DFT results

wurtzite AlN (P6₃mc), Sc–vacancy complex (Sc_Al–v_N), charge +2, spin 1/2, about Cs symmetry, nucleus: Al with 4 N at 1.86 to 1.91 Å, 6.17 Å from the atom with the most spin, mean of 2 alike by hybrid DFT (HSE06) (remark: the isotropic part lacks core polarization) => principal ²⁷Al hyperfine value (smallest in size) 5.12 MHz, principal ²⁷Al hyperfine value (middle in size) 5.18 MHz, principal ²⁷Al hyperfine value (largest in size) 6.90 MHz
one fluorine atom introduced into the amorphous Ru₇₂B₂₈ structure, in one cell, at the highest saddle of the easiest endless path, with nearby atoms Ru 2.06, Ru 2.08, Ru 2.08, Ru 2.14, Ru 2.60 Å away, without zero-point energy by RPBE on rescaled r²SCAN geometries (remark: not checked against measurements; a most stable site has a host atom moved to another place, and a lower one may have been missed; for H in metallic glasses such barriers are mostly above the measured ones; a learned potential made the glass) => activation energy of diffusion 1.77 eV
α-Al₂O₃, Ga–vacancy complex (Ga_Al–v_O), net spin 0 μB at charge 0 and 1 μB at charge -1 by DFT (r2SCAN) (remark: the carrier changes its orbital on the way; from an extrapolated curve; such barriers missed their lab check, and real ones can be far lower) => classical capture barrier from the configuration-coordinate curves (electron capture at charge 0) 0.08 eV
the reaction Ta(Cp)* → Ta(cyclo[CCHCHCHCH])* + H* on Si-terminated TaSi2(10-12) precovered with 11.8 Si per nm², 1.53 nm² cell by harmonic transition-state theory on rev-vdW-DF2 (remark: this method missed its lab check on clean surfaces' barriers) => log10 of the forward rate constant in s⁻¹ (200 °C) -7.8, log10 of the forward rate constant in s⁻¹ (300 °C) -4.1, log10 of the forward rate constant in s⁻¹ (400 °C) -1.5, log10 of the backward rate constant in s⁻¹ (300 °C, per site at unit coverages) -1.9
amorphous mixed oxide of indium, gallium and zinc in the atomic proportions 3:1:2, In atom (bonded to 6 O; 3.97 Å from the defect) at an O vacancy with one H 3.3 Å away (charge -1; as H on metal; the missing O was bonded to 3 In and 1 Zn; the metals nearest to the vacant site are In at 1.7 Å, In at 2.1 Å, In at 2.5 Å, In at 2.7 Å and Zn at 3.7 Å) by HSE06 on r²SCAN geometries (remark: such values missed their lab check, which had only other elements; a learned potential made the glass; it may ionize in a larger cell; metals trap two of the electrons, and in HSE06 such forms are almost never as stable as charge +1) => quadrupole coupling C_Q of ¹¹⁵In -278 MHz
amorphous indium zinc oxide with an atomic In:Zn ratio of 5:1, In atom (with a share of the trapped electrons; neighbours O at 2.16, 2.26, 2.28 and 2.29 Å; nearest metal In at 2.86 Å; 1.73 Å from the defect) at an O vacancy with one H 2.1 Å away (charge -1; as H on metal; the missing O was bonded to 3 In; the metals nearest to the vacant site are In at 1.7 Å, In at 1.8 Å, In at 2.2 Å, In at 3.6 Å and In at 3.9 Å) by HSE06 on r²SCAN geometries (remark: such values missed their lab check, which had only other elements; a learned potential made the glass; the structure isn't a minimum in HSE06; metals trap two of the electrons, and in HSE06 such forms are almost never as stable as charge +1; the sign means little, as η is near 1) => quadrupole coupling C_Q of ¹¹⁵In -169 MHz, field-gradient asymmetry η 0.88
Si₀.₅Ge₀.₅(100)-(2×1):Cl (one Cl per dimer atom), etch step (*Si)SiCl3 → *SiCl + SiCl2(g) (SiCl2 leaving; once the site has reacted with 2 HCl), at the Si that starts bonded to Cl at 2.04, Cl at 2.04, Cl at 2.04 and Si at 2.38 Å, whose 2.04 Å bond breaks, whose 2.38 Å bond breaks, 1.22 nm² cell by HSE06-D3(BJ)//r²SCAN+rVV10 with a ωB97M-V cluster correction (remark: r2SCAN+rVV10 missed its lab check on barriers; includes the strain of a crowded layer; may include the relief of strain in an etched pit; one random arrangement of the alloy) => reverse barrier (from the adsorbed products) 0.62 eV
GaN(101̄0) with NH₂ and H coadsorbed on all surface Ga and N sites, respectively (one per site), reaction N-H* + Ti(NMe2)4 → N-Ti(NMe2)3* + HNMe2 (first ligand exchange), 0.99 nm² cell by HSE06-D3(BJ)//r²SCAN+rVV10 (remark: r2SCAN+rVV10 missed its lab check on barriers) => activation barrier (from the adsorbed state) 0.79 eV, transition-state energy (relative to the separated reactants) -0.11 eV, reverse barrier (from the adsorbed products) 0.25 eV
NH₂/NH-terminated β-Si₃N₄(0001) (6.0 NH₂ nm⁻², 6.0 NH nm⁻²), band of the antisymmetric N-C stretch of CH3 bonded to N (one mode per cell) at the reacting site after the step N-H* + SiMe3(NMe2) → N-SiMe2(NMe2)* + CH4, 1.5 nm² cell by r²SCAN+rVV10 (remark: such values missed their lab check in r2SCAN+rVV10; the product may have lower forms) => harmonic wavenumber 1185 cm-1, harmonic wavenumber with D in place of H 1176 cm-1
SiH₃ on Si-terminated tetragonal WSi₂(112) in the presence of preadsorbed bromine (6.4 × 10¹⁴ atoms/cm²), 1.24 nm² cell by rev-vdW-DF2 (remark: the surface itself rearranges; the layer has a lower arrangement that the search missed) => net Bader charge on the adsorbate -0.25 e, work function change on adsorption -0.10 eV, highest harmonic wavenumber of the adsorbate 2108 cm-1
ZB AsIn, Br replacing As, charge +2, no free-carrier scattering, 1e20 defects/cm³ by PBEsol (partly with r²SCAN force constants) + T-matrix and Boltzmann transport (remark: the same calculation in r2SCAN missed its lab check on dopants that give free carriers; the defect's scattering is probably a little low; the host's gap nearly or wholly closes in this functional) => mean phonon-defect scattering rate (0.5 THz) 0.20 ns⁻¹, mean phonon-defect scattering rate (1 THz) 9.7 ns⁻¹, mean phonon-defect scattering rate (1.5 THz) 44 ns⁻¹, mean phonon-defect scattering rate (2 THz) 27 ns⁻¹
TaN (tantalum nitride) (P6̄m2), self-supporting film (orientation (112̄0), thickness 2.94 nm), 20 atomic layers by DFT (r2SCAN) (remark: this method missed its lab check on elements' work functions; magnetic here, unlike the bulk, perhaps spuriously) => work function 4.28 eV
4H-SiC (P63mc), Ag on Si's site, 4H polytype, charge -2, spin 1/2, on the hexagonal site of Si, about C1 symmetry, nucleus: C with 4 Si at 1.87 to 1.90 Å, 6.35 Å from the atom with the most spin by r²SCAN on HSE06 geometries => net spin on the atom (in its Voronoi cell) 0.048 electrons
OH-terminated m-HfO₂(001) (7.6 bridging OH nm⁻²), C atom (in C11H24HfN3; bonded to H, 2 C and Hf; one of 5 alike) of reacted HfCp(NMe2)3 (turned into C11H24HfN3 (with H from the slab, on Hf and O)), coverage 0.95 per nm² by PBEsol ΔSCF on r²SCAN+rVV10 geometries (remark: not checked against measurements; other products may be lower) => core-level C 1s binding-energy shift (relative to C bonded to H, 2 C and Hf in gaseous HfCp(NMe2)3) 0.04 eV
excess Ni atom in non-crystalline In₂O₃, mean over cells' lowest sites by DD-PBE0 on r²SCAN geometries (remark: not checked against measurements; a learned potential made the glass; charge or spin leaves the guest in some cells; an electronic state is unsure; this method may prefer other sites; a charge between them is left out, as it didn't stay on the guest) => transition level above valence band (+2/-1) 2.58 eV
reaction Pt(CH2CHCH2)2* → Pt(CH2CHCH2)* + CH2CHCH2* on Si-terminated PtSi(011) (axes b < a < c) precovered with 15.8 Si per nm², 1.58 nm² cell by harmonic transition-state theory on RPBE//rev-vdW-DF2 (remark: the barrier may be far too high, as the path may not begin at the reactant's lowest pose; the surface itself rearranges; the search may have missed a lower arrangement of the layer; may be too fast, as any rise to the separated fragments isn't counted) => log10 of the reaction probability per collision from the gas (300 °C) 0.0
clean (110)-oriented RuAl surface, surface Ru atom (bonded to 6 Al and 4 Ru, and to C and Co of the adsorbate; level with the adsorbate-free surface's top heavy atom) beside intact adsorbed dicobalt hexacarbonyl tert-butylacetylene, coverage 1.00 per nm² by r²SCAN ΔSCF on r²SCAN+rVV10 geometries (remark: its lab check passed, but had no case like this; partly dissociated, with a bond stretched by over 18%; its calibration, in a metal, may not carry over; at best metastable, as a reacted form is lower) => core-level Ru 3d5/2 binding energy (from the Fermi level, calibrated to one measured line) 278.96 eV
(V_O + H) complex near the interface of Al-doped HfO₂/SiO₂ on Si(001), 0.5 Å into the amorphous SiO2 from interface 2, the first interface of SiO2 with HfO2 by hybrid DFT (HSE06) (remark: one site in one model; includes a wider rearrangement of the stack; not checked against measurements) => passivation reaction energy (negative if exothermic) exchanging atoms with H2 molecules (Fermi level at mid-gap of Si) 0.10 eV
clean Ru(0001), band of the scissor of CH2 bonded to C and three Ru (one mode per cell) at the reacting site after the step ZnEt2 → ZnEt* + Et*, 1.0 nm² cell by DFT-PBEsol (remark: not checked against measurements; the product may have lower forms) => infrared intensity (per cell, field normal to the surface) 0.1 km/mol
Ge(100)-(2×1) with two Cl atoms per dimer, one at each end, N atom (in C8H24HfN4; bonded to 2 C and Hf; one of 3 alike) of reacted Hf(NMe2)4 (turned into C8H24ClHfN4 (with Cl from the slab, on Ge)), coverage 0.78 per nm² by HSE06 ΔSCF on r²SCAN+rVV10 geometries (remark: its lab check passed, but had no case like this; other products may be lower) => core-level N 1s binding energy (from the vacuum level of the adsorbate-free surface, calibrated to one measured line) 402.75 eV
complex of W(CH₃)Br₄ with Al(CH₃)₂Br formed when WBr₅ and Al(CH₃)₃ exchange ligands in the gas phase, doublet by ωB97X-D3(BJ) => Al-Br distance (bond that the reaction forms) 2.44 Å, Al-Br Mayer bond order (bond that the reaction forms) 0.61
a-InGaZnO₄, reaction In-O + H2 → In-H + H-O of one molecule with one In-O bond, at one 2.18 Å bond picked as typical, with the attacked In bonded to 5 O, and the leaving O to 1 Ga, 1 Zn and 1 In at angles of 114° and 126° to the bond by rev-vdW-DF2 on r²SCAN+rVV10 geometries (remark: not checked against measurements; a learned potential made the glass; the search is unsure in glasses with a metal) => energy of the molecule beside the bond before it reacts (relative to the free gas and the empty glass) 1.30 eV
interstitial H near the a-HfO₂/a-SiO₂ interface, 0.1 Å into the amorphous HfO2 from interface 1, bonded to 1 O at charge +1, bonded to 1 Si at charge -1, Fermi level at the VBM of amorphous HfO2, against H2 molecules by HISS (remark: one site in one model; the H stays a proton, with its electrons on the stack's own atoms; not checked against measurements) => formation energy (charge 0) 2.37 eV
bare TiN(111), ending in Ti, surface Ti atom (bonded to 3 N, and to O and Ru of the adsorbate; 0.2 Å above the adsorbate-free surface's top heavy atom) beside reacted RuO4 (split into Ru (on Ti) and 4 × O (on Ti)), coverage 1.08 per nm² by RPBE ΔSCF on r²SCAN+rVV10 geometries (remark: its lab check passed, but had no case like this; other products may be lower) => core-level Ti 2p3/2 binding-energy shift (relative to the substrate's own line) -0.12 eV